Computed values

compound	symmetry	functional	result
FeCo	Imma	r2SCAN + spin-orbit coupling	orbital moments (spins along a, Fe) 0.054 μB; orbital moments (spins along b, Fe) 0.055 μB
Sc4CoNi2Rh	R-3m	r2SCAN + spin-orbit coupling	orbital moments (spins along c, Rh) 0.017 μB; orbital moments (spins along a, Rh) 0.016 μB
Co2RhAl3	P4/mmm	r2SCAN + spin-orbit coupling	orbital moments (spins along c, Co) 0.019 μB; orbital moments (spins along a, Co) 0.021 μB
Mg3CrRh4	P4/mmm	r2SCAN + spin-orbit coupling	orbital moments (spins along a, Cr) 0.006 μB; orbital moments (spins along b, Cr) 0.007 μB
FeRu3	Pmm2	r2SCAN + spin-orbit coupling	orbital moments (spins along b, Fe) 0.068 μB
FeNiP4	P2/m	r2SCAN + spin-orbit coupling	orbital moments (spins along [−0.09 0 1], Fe) 0.009 μB
Hf3MnRu2	P4/mmm	r2SCAN + spin-orbit coupling	orbital moments (spins along c, Ru) -0.003 μB; orbital moments (spins along a, Mn) -0.013 μB
Mn2NiGaC	P4/mmm	r2SCAN + spin-orbit coupling	orbital moments (spins along c, Mn) 0.010 μB; orbital moments (spins along c, C) -0.001 μB; orbital moments (spins along a, Mn) 0.005 μB; orbital moments (spins along a, C) 0.002 μB
Mg4MnSe5	C2/m	r2SCAN + spin-orbit coupling	orbital moments (spins along [1 0.05 −0.99], Mn) 0.012 μB; orbital moments (spins along [0.66 −0.11 1], Mn) 0.012 μB
MnPd8Au2	C2/m	r2SCAN + spin-orbit coupling	orbital moments (spins along [203], Mn) 0.017 μB; orbital moments (spins along [203], Au) 0.015 μB; orbital moments (spins along [−0.21 0 1], Mn) 0.017 μB; orbital moments (spins along [−0.21 0 1], Au) 0.015 μB
Fe2Pt8In	C2/m	r2SCAN + spin-orbit coupling	orbital moments (spins along b, Fe) 0.060 μB; orbital moments (spins along b, In) -0.004 μB; orbital moments (spins along [0.38 0 1], Fe) 0.069 μB; orbital moments (spins along [0.38 0 1], In) 0.000 μB
FePt3Cu	C2/c	r2SCAN + spin-orbit coupling	orbital moments (spins along [1 0 −0.37], Fe) 0.069 μB; orbital moments (spins along [1 0 −0.37], Cu) 0.001 μB; orbital moments (spins along [0.59 0 1], Fe) 0.039 μB; orbital moments (spins along [0.59 0 1], Cu) -0.006 μB
RaMn2F6	P-31m	r2SCAN + spin-orbit coupling	orbital moments (spins along c, Mn) 0.002 μB; orbital moments (spins along [1 −1 0], Mn) 0.002 μB
CrCo2Pd6	Fmmm	r2SCAN + spin-orbit coupling	orbital moments (spins along b, Cr) 0.012 μB; orbital moments (spins along c, Cr) 0.022 μB
Fe2NiRh	Cmmm	r2SCAN + spin-orbit coupling	orbital moments (spins along a, Fe) 0.059 μB; orbital moments (spins along a, Rh) 0.048 μB; orbital moments (spins along c, Fe) 0.062 μB; orbital moments (spins along c, Rh) 0.049 μB
ScCrPt6	P4/mmm	r2SCAN + spin-orbit coupling	orbital moments (spins along c, Cr) 0.103 μB; orbital moments (spins along a, Cr) 0.094 μB
Ti3CrB4	Pm	r2SCAN + spin-orbit coupling	orbital moments (spins along [1 0 0.87], Cr) -0.006 μB
MnRhSn	P63/mmc	r2SCAN + spin-orbit coupling	orbital moments (spins along c, Mn) 0.018 μB; orbital moments (spins along a, Mn) 0.012 μB
Mg2FeRh4Sn	P4/mmm	r2SCAN + spin-orbit coupling	orbital moments (spins along c, Fe) 0.060 μB; orbital moments (spins along c, Rh) 0.019 μB; orbital moments (spins along a, Fe) 0.057 μB; orbital moments (spins along a, Rh) 0.018 μB
Cr2Te3	P-31c	r2SCAN + spin-orbit coupling	orbital moments (spins along c, Te) 0.028 μB; orbital moments (spins along [1 −1 0], Te) 0.028 μB
BaFe2F8	C2	r2SCAN + spin-orbit coupling	orbital moments (spins along b, Fe) 0.012 μB; orbital moments (spins along [0.19 0 1], Fe) 0.012 μB
VMoMn4	C2	r2SCAN + spin-orbit coupling	orbital moments (spins along [1 0 −0.18], V) -0.024 μB
Fe2NiSi	I4/mmm	r2SCAN + spin-orbit coupling	orbital moments (spins along c, Fe) 0.044 μB; orbital moments (spins along a, Fe) 0.042 μB
VBr2	P-3m1	r2SCAN + spin-orbit coupling	orbital moments (spins along [0.45 0.91 1], V) -0.005 μB
Fe6Rh5Pt	P2/m	r2SCAN + spin-orbit coupling	orbital moments (spins along b, Pt) 0.116 μB; orbital moments (spins along [−0.71 0 1], Pt) 0.117 μB
Th2Co17	R-3m	r2SCAN + spin-orbit coupling	orbital moments (spins along c, Th) -0.057 μB; orbital moments (spins along a, Th) -0.065 μB
CsCr(SeO4)2	P-3	r2SCAN + spin-orbit coupling	orbital moments (spins along [−0.05 0.05 1], Cr) -0.029 μB; orbital moments (spins along [1 0.03 0.02], Cr) -0.027 μB
Mn2Ni9Ga	P4/mmm	r2SCAN + spin-orbit coupling	orbital moments (spins along c, Mn) 0.013 μB; orbital moments (spins along a, Mn) 0.013 μB
TiMn3Pt12	P4/mmm	r2SCAN + spin-orbit coupling	orbital moments (spins along c, Ti) 0.002 μB; orbital moments (spins along a, Ti) 0.004 μB
Ca2CrAsO6	P21/m	r2SCAN + spin-orbit coupling	orbital moments (spins along [0.28 0 1], Cr) -0.025 μB; orbital moments (spins along [1 0 −0.27], Cr) -0.024 μB
Na5FeCl8	Cmmm	r2SCAN + spin-orbit coupling	orbital moments (spins along [0.12 1 0], Fe) 0.030 μB; orbital moments (spins along c, Fe) 0.027 μB
FeAu4	I4/m	r2SCAN + spin-orbit coupling	orbital moments (spins along [−0.02 −0.50 1], Fe) 0.001 μB; orbital moments (spins along [−0.02 −0.50 1], Au) 0.011 μB; orbital moments (spins along [1 0.07 0.15], Fe) 0.006 μB; orbital moments (spins along [1 0.07 0.15], Au) 0.008 μB